Simulation summary

Task: estimate the HSEsol+SOC result for CrB-type NbB (Cmcm).
Answer: average DOS within approximately ±0.2 eV of the Fermi level 0.204 states/eV per atom and avg. Fermi velocity v_F 6.687 10⁵ m/s

Q: What does r2SCAN give for N3 Ru1 Zr2 (P-3m1) (on the lattice of Zr2NbN3)?
A: The average DOS within approximately ±0.2 eV of the Fermi level is 0.327 states/eV per atom, the Drude plasma energy ħω_p averaged over directions is 4.461 eV, the basal-plane Drude plasma energy ħω_p is 4.523 eV, the ω_p ∥ c is 4.336 eV, the (ρλ)_avg over directions is 13.78 10⁻¹⁶ Ω m² and the ab-plane ρ × λ is 13.88 10⁻¹⁶ Ω m².

Q: What does HSE12s+SOC give for Si1 Ta1 (P-6m2)?
A: The average DOS within approximately ±0.2 eV of the Fermi level is 0.292 states/eV per atom and the avg. Fermi velocity v_F is 8.094 10⁵ m/s.

Task: estimate the PBEsol result for Sn1 V2 (I4/mmm) (+2% biaxial strain in the (100) plane, other dimensions held).
Answer: average DOS within approximately ±0.2 eV of the Fermi level 0.669 states/eV per atom, avg. Fermi velocity v_F 3.278 10⁵ m/s, energy relative to the unstrained structure 13.09 meV atom⁻¹ and mean biaxial stress (tension positive) 6.522 GPa

Q: What does vdW-DF-cx give for W2P3 (P63/mmc)?
A: The average DOS within approximately ±0.2 eV of the Fermi level is 0.649 states/eV per atom.

Q: What does LDA give for Ag1 Ir1 Sc2 (Fm-3m)?
A: The average DOS within approximately ±0.2 eV of the Fermi level is 0.612 states/eV per atom and the avg. Fermi velocity v_F is 4.706 10⁵ m/s.

Q: What does revTPSS give for Fe3 Si2 W1 (P4/mmm)?
A: The average DOS within approximately ±0.2 eV of the Fermi level is 0.471 states/eV per atom.

Task: estimate the HSE06 result for MnNi7 (Fm-3m) (-1.5% biaxial strain in the (001) plane) (remark: doubtful: the cells may be in different spin or electronic states, so their differences needn't come from the stated change).
Answer: average DOS within approximately ±0.2 eV of the Fermi level 0.402 states/eV per atom, spin polarization around the Fermi energy -41.46 %, max. atomic spin moment m_s 3.947 Bohr magnetons, energy relative to the unstrained structure -0.172 meV atom⁻¹ and mean biaxial stress (tension positive) -3.055 GPa

Q: What does MS-PBEl give for Ga1 Pt1 Rh2 (Cmmm)?
A: The average DOS within approximately ±0.2 eV of the Fermi level is 0.715 states/eV per atom and the avg. Fermi velocity v_F is 4.988 10⁵ m/s.

Q: What does MVS give for S4 Te2 Zr3 (P3m1)?
A: The average DOS within approximately ±0.2 eV of the Fermi level is 0.153 states/eV per atom.

Q: What does HSE06 give for Al5 Cu3 (Amm2)?
A: The average DOS within approximately ±0.2 eV of the Fermi level is 0.240 states/eV per atom.

Task: estimate the r²SCAN-L result for Zr2RuPd (Fm-3m).
Answer: average DOS within approximately ±0.2 eV of the Fermi level 0.834 states/eV per atom and avg. Fermi velocity v_F 4.280 10⁵ m/s